Simulation summary

We ran MACE-MPA-0 (machine-learned potential) on Ir<sub>7</sub>Ag (Fm-3m, no. 225) and found that its bulk modulus B is 361 GPa. We ran SevenNet-0 (machine-learned potential) on Zn5In2Se8 (I-4m2) and found that its formation energy is -0.66 eV per atom. We ran MACE-MPA-0 (machine-learned potential) on La<sub>2</sub>FeAlO<sub>6</sub> (P4/mmm, no. 123) and found that its Voigt–Reuss–Hill shear modulus is 101.2 GPa, its aggregate Young's modulus Y (VRH) is 254.8 GPa, its C<sub>11</sub> is 318.7 GPa, its C<sub>12</sub> is 100.6 GPa, its C<sub>13</sub> is 113.2 GPa and its C<sub>33</sub> is 293.7 GPa. When LaCdAg3Si2 (Amm2) is calculated with SevenNet-l3i5 (machine-learned potential), the Voigt–Reuss–Hill shear modulus is 22.92 GPa, the aggregate Young's modulus Y (VRH) is 63.22 GPa, the ν (Hill average) is 0.379, the polycrystalline longitudinal sound velocity is 3.970 km/s, the transverse acoustic velocity v<sub>T</sub> in polycrystalline form is 1.751 km/s and the Debye temperature from elastic constants is 216.7 K. We ran LDA on Hf<sub>4</sub>CoGa (P4/mcc, no. 124) (remark: doubtful: it includes the strain energy of another functional's geometry) and found that its formation energy is -0.36 eV per atom. When KS<sub>3</sub> (C2, no. 5) is calculated with HSE06, the average electron effective mass is 1.47 m0. We ran r²SCAN on V<sub>2</sub>CoNi<sub>3</sub> (P4/mmm, no. 123) and found that its frequency of the lowest Γ-point optical mode (negative values denote imaginary frequencies) is 110.9 cm⁻¹. When KGaGeO4 (I-4) is calculated with PBEsol+D3(BJ), the Voigt–Reuss–Hill shear modulus is 24.35 GPa, the aggregate Young's modulus Y (VRH) is 63.03 GPa, the C<sub>11</sub> is 116.6 GPa, the C<sub>12</sub> is 28.13 GPa and the C<sub>13</sub> is 33.13 GPa. We ran MACE-MPA-0 (machine-learned potential) on Al<sub>8</sub>P<sub>4</sub>As<sub>3</sub>Sb (P3m1, no. 156) and found that its bulk modulus B is 83 GPa. When Ba<sub>3</sub>In<sub>2</sub>O<sub>6</sub> (I4/mmm, no. 139) (uniaxially strained by -0.75% along [100]) is calculated with GGA-PBEsol, the average electron effective mass is 0.31 m0. When Ni<sub>7</sub>Pd<sub>2</sub> (P-62m, no. 189) is calculated with LDA, the magnetic moment per atom is 0.55 μB/atom. When antiperovskite Ba<sub>3</sub>SnO (uniaxially strained by +3% along [001]) is calculated with r²SCAN (remark: without LO-TO splitting), the highest phonon wavenumber at q = 0 (without LO–TO splitting) is 177 cm⁻¹. We ran EAM (force field) on Fe<sub>4</sub>Pd<sub>3</sub>Ni (I4/mmm, no. 139) ((001)-plane biaxial strain: -1.6%) and found that its V/N is 12.8 Å³ per atom. We ran SevenNet-l3i5 (machine-learned potential) on TiNb7 (P4/mmm) and found that its V/N is 18.1 Å³ per atom. We ran PBEsol+SOC on WPt3 (P4/mmm) and found that its electronic density of states near the Fermi level (within about 0.2 eV) is 0.780 states/eV per atom. When Nb<sub>2</sub>Co<sub>2</sub>GaP (I-42d, no. 122) is calculated with MACE-MPA-0 (machine-learned potential), the formation energy is -0.38 eV per atom.